Simulation summary

extra O atom at an interstitial site near the amorphous Al<sub>2</sub>O<sub>3</sub>/amorphous InGa<sub>3</sub>Zn<sub>2</sub>O<sub>8</sub> interface, host a-Al<sub>2</sub>O<sub>3</sub>, depth from interface 2: 2.9 Å, bonded neighbors: 4 Al at q = +2, 3 Al at q = -2 by HISS (remark: one site in one model; the same calculation in HSE06 missed its lab check) -> trap energy E<sub>T</sub> − E<sub>V</sub> for the 0/-2 transition, with respect to the a-InGa<sub>3</sub>Zn<sub>2</sub>O<sub>8</sub> valence band 2.51 eV
substitutional N on an O site with added H near the amorphous HfO<sub>2</sub>/amorphous InGa<sub>3</sub>Zn<sub>2</sub>O<sub>8</sub> interface, 6.4 Å from interface 1 on the amorphous InGa<sub>3</sub>Zn<sub>2</sub>O<sub>8</sub> side by TASK (remark: one site in one model; a metastable level in HSE06; the passivant doesn't stay bonded at the defect; includes a wider rearrangement of the stack; its depth differs with its charge; the same calculation in HSE06 missed its lab check) -> trap energy E<sub>T</sub> − E<sub>V</sub> for the +2/+1 transition, with respect to the a-InGa<sub>3</sub>Zn<sub>2</sub>O<sub>8</sub> valence band 0.01 eV